formula  case  functional  remark  result
neutral Li atom interacting with a neutral Ca atom in vacuum  lowest electronic state found, head-on collision, vs. center-of-mass energy  scalar-relativistic CCSD(T)  not checked against measurements  closest-approach distance at 1000 eV 0.2483 Å; closest-approach distance at 3000 eV 0.1319 Å
neutral Ca atom interacting with a neutral Ta atom in vacuum  lowest electronic state found, head-on collision, vs. center-of-mass energy  scalar-relativistic MP2  not checked against measurements; lacks spin-orbit coupling, which matters here  closest-approach distance at 3 eV 1.893 Å; closest-approach distance at 10 eV 1.612 Å; closest-approach distance at 30 eV 1.358 Å; closest-approach distance at 100 eV 1.074 Å
an isolated pair of neutral Si and P atoms  lowest electronic state found, head-on collision, by centre-of-mass energy  scalar-relativistic Hartree-Fock  not checked against measurements  closest-approach distance at 1 eV 1.665 Å; closest-approach distance at 3 eV 1.577 Å; closest-approach distance at 10 eV 1.403 Å; closest-approach distance at 30 eV 1.175 Å; closest-approach distance at 100 eV 0.862 Å; closest-approach distance at 300 eV 0.617 Å
neutral La atom interacting with a neutral Ir atom in vacuum  lowest electronic state found, head-on collision, vs. center-of-mass energy  scalar-relativistic ωB97M-V  not checked against measurements; lacks spin-orbit coupling, which matters here  closest-approach distance at 1 eV 1.737 Å; closest-approach distance at 3 eV 1.699 Å; closest-approach distance at 10 eV 1.604 Å; closest-approach distance at 30 eV 1.453 Å; closest-approach distance at 100 eV 1.233 Å; closest-approach distance at 300 eV 1.013 Å
an isolated pair of neutral V and Lu atoms  lowest electronic state found, head-on collision, by centre-of-mass energy  scalar-relativistic LDA  not checked against measurements  closest-approach distance at 1000 eV 0.614 Å; closest-approach distance at 3000 eV 0.4426 Å
neutral Mn atom interacting with a neutral Pt atom in vacuum  lowest electronic state found, head-on collision, vs. center-of-mass energy  scalar-relativistic r2SCAN  not checked against measurements  closest-approach distance at 300 eV 0.859 Å; closest-approach distance at 1000 eV 0.646 Å; closest-approach distance at 3000 eV 0.4674 Å
neutral As atom interacting with a neutral Br atom in vacuum  lowest electronic state found, head-on collision, vs. center-of-mass energy  scalar-relativistic r2SCAN  not checked against measurements  closest-approach distance at 1000 eV 0.609 Å; closest-approach distance at 3000 eV 0.4231 Å
an isolated pair of neutral Rb and Lu atoms  lowest electronic state found, head-on collision, by centre-of-mass energy  scalar-relativistic CCSD(T)  not checked against measurements  closest-approach distance at 1 eV 2.666 Å; closest-approach distance at 3 eV 2.274 Å; closest-approach distance at 10 eV 1.867 Å; closest-approach distance at 30 eV 1.526 Å; closest-approach distance at 100 eV 1.193 Å; closest-approach distance at 300 eV 0.929 Å
an isolated pair of neutral Tc and Hg atoms  lowest electronic state found, head-on collision, by centre-of-mass energy  scalar-relativistic PBE0  not checked against measurements  closest-approach distance at 1 eV 2.257 Å; closest-approach distance at 3 eV 2.077 Å; closest-approach distance at 10 eV 1.811 Å; closest-approach distance at 30 eV 1.537 Å; closest-approach distance at 100 eV 1.230 Å; closest-approach distance at 300 eV 0.980 Å
neutral Mn atom interacting with a neutral Sb atom in vacuum  lowest electronic state found, head-on collision, vs. center-of-mass energy  scalar-relativistic Hartree-Fock  not checked against measurements  closest-approach distance at 1 eV 2.303 Å; closest-approach distance at 3 eV 2.079 Å; closest-approach distance at 10 eV 1.756 Å; closest-approach distance at 30 eV 1.444 Å; closest-approach distance at 100 eV 1.139 Å; closest-approach distance at 300 eV 0.866 Å
free pair of neutral calcium atoms  lowest electronic state found, head-on collision, vs. center-of-mass energy  scalar-relativistic ωB97M-V  not checked against measurements  closest-approach distance at 1000 eV 0.4783 Å; closest-approach distance at 3000 eV 0.3124 Å
neutral C atom interacting with a neutral Se atom in vacuum  lowest electronic state found, head-on collision, vs. center-of-mass energy  scalar-relativistic PBE0  not checked against measurements  closest-approach distance at 1 eV 1.276 Å; closest-approach distance at 3 eV 1.241 Å; closest-approach distance at 10 eV 1.151 Å; closest-approach distance at 30 eV 1.008 Å; closest-approach distance at 100 eV 0.788 Å; closest-approach distance at 300 eV 0.566 Å
neutral P atom interacting with a neutral Br atom in vacuum  lowest electronic state found, head-on collision, vs. center-of-mass energy  scalar-relativistic LDA  not checked against measurements  closest-approach distance at 1000 eV 0.510 Å; closest-approach distance at 3000 eV 0.3352 Å
neutral Rb atom interacting with a neutral Re atom in vacuum  lowest electronic state found, head-on collision, vs. center-of-mass energy  scalar-relativistic ωB97M-V  not checked against measurements  closest-approach distance at 300 eV 0.942 Å; closest-approach distance at 1000 eV 0.694 Å; closest-approach distance at 3000 eV 0.512 Å
neutral Na atom interacting with a neutral Zn atom in vacuum  lowest electronic state found, head-on collision, vs. center-of-mass energy  scalar-relativistic MP2  not checked against measurements  closest-approach distance at 1 eV 2.203 Å; closest-approach distance at 3 eV 1.837 Å; closest-approach distance at 10 eV 1.432 Å; closest-approach distance at 30 eV 1.133 Å; closest-approach distance at 100 eV 0.874 Å; closest-approach distance at 300 eV 0.647 Å
neutral S atom interacting with a neutral Ar atom in vacuum  lowest electronic state found, head-on collision, vs. center-of-mass energy  scalar-relativistic ωB97M-V  not checked against measurements  closest-approach distance at 1000 eV 0.4398 Å; closest-approach distance at 3000 eV 0.2779 Å
neutral K atom interacting with a neutral Cr atom in vacuum  lowest electronic state found, head-on collision, vs. center-of-mass energy  scalar-relativistic LDA  not checked against measurements  closest-approach distance at 1000 eV 0.4821 Å; closest-approach distance at 3000 eV 0.3225 Å
neutral N atom interacting with a neutral Kr atom in vacuum  lowest electronic state found, head-on collision, vs. center-of-mass energy  scalar-relativistic Hartree-Fock  not checked against measurements  closest-approach distance at 1 eV 2.364 Å; closest-approach distance at 3 eV 1.991 Å; closest-approach distance at 10 eV 1.397 Å; closest-approach distance at 30 eV 1.103 Å; closest-approach distance at 100 eV 0.849 Å; closest-approach distance at 300 eV 0.618 Å
neutral H atom interacting with a neutral Zn atom in vacuum  lowest electronic state found, head-on collision, vs. center-of-mass energy  scalar-relativistic ωB97M-V  not checked against measurements  closest-approach distance at 1 eV 1.150 Å; closest-approach distance at 3 eV 1.036 Å; closest-approach distance at 10 eV 0.845 Å; closest-approach distance at 30 eV 0.636 Å; closest-approach distance at 100 eV 0.428 Å; closest-approach distance at 300 eV 0.2841 Å
neutral Li atom interacting with a neutral O atom in vacuum  lowest electronic state found, head-on collision, vs. center-of-mass energy  scalar-relativistic Hartree-Fock  not checked against measurements  closest-approach distance at 1000 eV 0.1557 Å; closest-approach distance at 3000 eV 0.0749 Å
an isolated pair of neutral Na and Ta atoms  lowest electronic state found, head-on collision, by centre-of-mass energy  scalar-relativistic MP2  not checked against measurements; lacks spin-orbit coupling, which matters here  closest-approach distance at 30 eV 1.277 Å; closest-approach distance at 100 eV 0.978 Å
neutral Si atom interacting with a neutral Rb atom in vacuum  lowest electronic state found, head-on collision, vs. center-of-mass energy  scalar-relativistic CCSD(T)  not checked against measurements  closest-approach distance at 1 eV 2.269 Å; closest-approach distance at 3 eV 2.014 Å; closest-approach distance at 10 eV 1.656 Å; closest-approach distance at 30 eV 1.352 Å; closest-approach distance at 100 eV 1.033 Å; closest-approach distance at 300 eV 0.744 Å
an isolated pair of neutral Ni and Bi atoms  lowest electronic state found, head-on collision, by centre-of-mass energy  scalar-relativistic r2SCAN  not checked against measurements; lacks spin-orbit coupling, which matters here  closest-approach distance at 1 eV 1.895 Å; closest-approach distance at 3 eV 1.797 Å; closest-approach distance at 10 eV 1.620 Å; closest-approach distance at 30 eV 1.403 Å; closest-approach distance at 100 eV 1.145 Å; closest-approach distance at 300 eV 0.908 Å
neutral S atom interacting with a neutral Ga atom in vacuum  lowest electronic state found, head-on collision, vs. center-of-mass energy  scalar-relativistic ωB97M-V  not checked against measurements  closest-approach distance at 1000 eV 0.4952 Å; closest-approach distance at 3000 eV 0.3284 Å
neutral H atom interacting with a neutral Mg atom in vacuum  lowest electronic state found, head-on collision, vs. center-of-mass energy  scalar-relativistic r2SCAN  not checked against measurements  closest-approach distance at 1 eV 1.187 Å; closest-approach distance at 3 eV 1.071 Å; closest-approach distance at 10 eV 0.856 Å; closest-approach distance at 30 eV 0.591 Å; closest-approach distance at 100 eV 0.3435 Å; closest-approach distance at 300 eV 0.2043 Å
an isolated pair of neutral P and Rh atoms  lowest electronic state found, head-on collision, by centre-of-mass energy  scalar-relativistic r2SCAN  not checked against measurements  closest-approach distance at 1000 eV 0.538 Å; closest-approach distance at 3000 eV 0.3669 Å
neutral H atom interacting with a neutral Co atom in vacuum  lowest electronic state found, head-on collision, vs. center-of-mass energy  scalar-relativistic MP2  not checked against measurements  closest-approach distance at 3 eV 0.947 Å; closest-approach distance at 10 eV 0.784 Å; closest-approach distance at 30 eV 0.606 Å; closest-approach distance at 100 eV 0.4221 Å; closest-approach distance at 300 eV 0.2816 Å; closest-approach distance at 1000 eV 0.1546 Å
neutral B atom interacting with a neutral In atom in vacuum  lowest electronic state found, head-on collision, vs. center-of-mass energy  scalar-relativistic MP2  not checked against measurements  closest-approach distance at 1000 eV 0.3953 Å; closest-approach distance at 3000 eV 0.251 Å
neutral He atom interacting with a neutral Al atom in vacuum  lowest electronic state found, head-on collision, vs. center-of-mass energy  scalar-relativistic r2SCAN  not checked against measurements  closest-approach distance at 1000 eV 0.1589 Å; closest-approach distance at 3000 eV 0.0783 Å
an isolated pair of neutral Al and I atoms  lowest electronic state found, head-on collision, by centre-of-mass energy  scalar-relativistic ωB97M-V  not checked against measurements  closest-approach distance at 1 eV 1.865 Å; closest-approach distance at 3 eV 1.788 Å; closest-approach distance at 10 eV 1.617 Å; closest-approach distance at 30 eV 1.374 Å; closest-approach distance at 100 eV 1.051 Å; closest-approach distance at 300 eV 0.796 Å
neutral F atom interacting with a neutral Hf atom in vacuum  lowest electronic state found, head-on collision, vs. center-of-mass energy  scalar-relativistic CCSD(T)  not checked against measurements  closest-approach distance at 300 eV 0.689 Å; closest-approach distance at 1000 eV 0.4899 Å; closest-approach distance at 3000 eV 0.3352 Å
an isolated pair of neutral O and Zr atoms  lowest electronic state found, head-on collision, by centre-of-mass energy  scalar-relativistic MP2  not checked against measurements; less sure, as one determinant describes the pair poorly  closest-approach distance at 300 eV 0.644 Å